Simulation summary

At the EAM (force field) level, CoPd4Ni2Ag (P4mm) shows a frequency of the lowest Γ-point optical mode (negative values denote imaginary frequencies) of 53.65 cm^-1.
According to PET-MAD-S 1.6+D3(BJ) (machine-learned potential), Fr3HF2 (P-3m1) has a frequency of the lowest Γ-point optical mode (negative values denote imaginary frequencies) of 30.72 cm^-1.
According to PET-OMat-S (machine-learned potential), Ni2Cu5 (R-3m) has a frequency of the lowest Γ-point optical mode (negative values denote imaginary frequencies) of 51.06 cm^-1.
According to GGA-PBEsol, Pb4ZnSe2Te3 (I4mm) has a frequency of the lowest Γ-point optical mode (negative values denote imaginary frequencies) of -92.78 cm^-1.
At the vdW-DF3-opt1 level, ScWN3 (R3c) shows a frequency of the lowest Γ-point optical mode (negative values denote imaginary frequencies) of 164.8 cm^-1.
At the PET-MAD-S 1.6+D3(BJ) (machine-learned potential) level, C8H6BrN3O2 (P-1) shows a frequency of the lowest Γ-point optical mode (negative values denote imaginary frequencies) of 31.26 cm^-1.
At the PET-OMat-S (machine-learned potential) level, CoNi5 (Amm2) shows a frequency of the lowest Γ-point optical mode (negative values denote imaginary frequencies) of 117.7 cm^-1.
According to PET-MAD-S 1.6 (machine-learned potential), AlBNAs (P3m1) has a frequency of the lowest Γ-point optical mode (negative values denote imaginary frequencies) of 26.67 cm^-1.